Simulation summary

At the GGA-PBEsol level, Heusler Co₂MnGa [Fm-3m, #225] shows a N(E) within ~0.2 eV of EF of 0.555 states/eV per atom, a Fermi velocity averaged over the Fermi surface of 1.888 10⁵ m/s, a spin polarization around the Fermi energy of 75.31 % and a largest local magnetic moment (spin contribution) of 2.659 Bohr magnetons. Measurements on Co2MnGa (Fm-3m) find an ordered moment of 3 μB (L21, for Mn).